DFT results

| Formula | Symmetry | Method | Result |
|---|---|---|---|
| As4 Ca1 Cu6 | #139 | DFT-r2SCAN | interband part of Im ε(ω) at a photon energy of 3 eV 11; interband part of Im ε(ω) at a photon energy of 5 eV 7.4 |
| Ba2 Cu1 Pd1 Zn6 | #225 | DFT-r2SCAN | interband part of Im ε(ω) at a photon energy of 0.5 eV 22; interband part of Im ε(ω) at a photon energy of 0.75 eV 30; interband part of Im ε(ω) at a photon energy of 1 eV 11; interband part of Im ε(ω) at a photon energy of 1.25 eV 11; interband part of Im ε(ω) at a photon energy of 1.5 eV 13; interband part of Im ε(ω) at a photon energy of 2 eV 24 |
| Hf1 Pd3 Zr1 | #12 | DFT-r2SCAN | interband part of Im ε(ω) at a photon energy of 0.5 eV 65; interband part of Im ε(ω) at a photon energy of 0.75 eV 40; interband part of Im ε(ω) at a photon energy of 1 eV 30; interband part of Im ε(ω) at a photon energy of 1.25 eV 22; interband part of Im ε(ω) at a photon energy of 1.5 eV 17; interband part of Im ε(ω) at a photon energy of 2 eV 12 |
| Ca3PdIn3Si2 | P-62m | DFT-r2SCAN | interband part of Im ε(ω) at a photon energy of 0.5 eV 10; interband part of Im ε(ω) at a photon energy of 0.75 eV 19; interband part of Im ε(ω) at a photon energy of 1 eV 22; interband part of Im ε(ω) at a photon energy of 1.25 eV 30; interband part of Im ε(ω) at a photon energy of 1.5 eV 28; interband part of Im ε(ω) at a photon energy of 2 eV 26 |
| Ag5 Ca3 Ga6 | #71 | DFT-r2SCAN | interband part of Im ε(ω) at a photon energy of 3 eV 8.4; interband part of Im ε(ω) at a photon energy of 5 eV 4.9 |
| Fe1 Mo1 V4 | #123 | DFT-r2SCAN | interband part of Im ε(ω) at a photon energy of 0.5 eV 104; interband part of Im ε(ω) at a photon energy of 0.75 eV 66; interband part of Im ε(ω) at a photon energy of 1 eV 58; interband part of Im ε(ω) at a photon energy of 1.25 eV 45; interband part of Im ε(ω) at a photon energy of 1.5 eV 38; interband part of Im ε(ω) at a photon energy of 2 eV 29 |
| Cu1 Ga1 Pt2 Sr1 | #119 | DFT-r2SCAN | interband part of Im ε(ω) at a photon energy of 0.5 eV 102; interband part of Im ε(ω) at a photon energy of 0.75 eV 40; interband part of Im ε(ω) at a photon energy of 1 eV 19; interband part of Im ε(ω) at a photon energy of 1.25 eV 14; interband part of Im ε(ω) at a photon energy of 1.5 eV 13; interband part of Im ε(ω) at a photon energy of 2 eV 15 |
| SrNi6Ga4 | P-6m2 | DFT-r2SCAN | interband part of Im ε(ω) at a photon energy of 3 eV 9.3; interband part of Im ε(ω) at a photon energy of 5 eV 6.3 |
| BaNiSn | Pnma | DFT-r2SCAN | interband part of Im ε(ω) at a photon energy of 0.5 eV 57; interband part of Im ε(ω) at a photon energy of 0.75 eV 38; interband part of Im ε(ω) at a photon energy of 1 eV 26; interband part of Im ε(ω) at a photon energy of 1.25 eV 17; interband part of Im ε(ω) at a photon energy of 1.5 eV 13; interband part of Im ε(ω) at a photon energy of 2 eV 10 |
| Fe1 S2 Ti6 | #189 | DFT-r2SCAN | interband part of Im ε(ω) at a photon energy of 0.5 eV 62; interband part of Im ε(ω) at a photon energy of 0.75 eV 54; interband part of Im ε(ω) at a photon energy of 1 eV 42; interband part of Im ε(ω) at a photon energy of 1.25 eV 35; interband part of Im ε(ω) at a photon energy of 1.5 eV 33; interband part of Im ε(ω) at a photon energy of 2 eV 26 |
| Al3 Ga4 Sr1 | #123 | DFT-r2SCAN | interband part of Im ε(ω) at a photon energy of 0.5 eV 80; interband part of Im ε(ω) at a photon energy of 0.75 eV 60; interband part of Im ε(ω) at a photon energy of 1 eV 36; interband part of Im ε(ω) at a photon energy of 1.25 eV 29; interband part of Im ε(ω) at a photon energy of 1.5 eV 23; interband part of Im ε(ω) at a photon energy of 2 eV 24 |
| Sc2MgRh2 | P4/mbm | DFT-r2SCAN | interband part of Im ε(ω) at a photon energy of 3 eV 12; interband part of Im ε(ω) at a photon energy of 5 eV 9.7 |